Calculated properties

compound  theory  valence offset (film less substrate) [eV]  conduction offset (film less substrate) [eV]
R-3m CdCl2(0001)/R3m KNO3(11-20)  r²SCAN+rVV10 with HSE06 band edges  -1.22  -1.41
Fm-3m BaSe(100)/F-43m GaP(100)  r²SCAN+rVV10 with HSE06 band edges  -1.45  -0.991